Compound  Space group  Case  Method  Remark  Result
F5 Ga1 Sn1  C2/c  -  PBEsol  -  unit-cell parameter a 8.468 Å; b-axis lattice constant 6.838 Å; c 7.600 Å; crystal density 4.533 g cm⁻³; mean distance to the closest neighbouring atom 1.945 Å; cell angle beta (conventional cell) 109.3 degrees
ordered SnS0.25Se0.75  C2/m  ε_[001] = -1.6%, uniaxial  MS0  -  E_strain 1.441 meV/atom; uniaxial stress (+ tensile, − compressive) -1.088 GPa
ordered MgTe0.2Se0.8  Immm  +2% (100) biaxial strain, out-of-plane dimension fixed  r²SCAN  doubtful  me* 0.29 mₑ
Cd2 S1 Se1 Te2 Zn2  Amm2  -2.4% (001) biaxial strain, out-of-plane dimension fixed  HSE06@PBE  -  calculated minimum vertical band gap 1.399 eV
Ca5 Mn1 Se6  C2/m  -  HSE06  -  unit-cell parameter a 7.187 Å; b-axis lattice constant 12.46 Å; c 7.185 Å; crystal density 3.993 g cm⁻³; mean distance to the closest neighbouring atom 2.877 Å; cell angle beta (conventional cell) 109.5 degrees
S2 Se2 Ta1 V1  R3m  with the lattice vectors of TaMoS2Se2  rMS-RPBEl  -  D(E) averaged from about 0.2 eV below to about 0.2 eV above EF 0.468 states/eV per atom; spin polarisation near the Fermi level 1.53 %; max. atomic spin moment ms 1.060 Bohr magnetons
Au2 Pd1 Ta1  Pmmn  -  WC  -  E_f -0.2 eV atom⁻¹
B6 Co2 Hf1 Ti1  C2/m  P = 2.5 GPa  HSE06  -  calculated bandgap 0.0 eV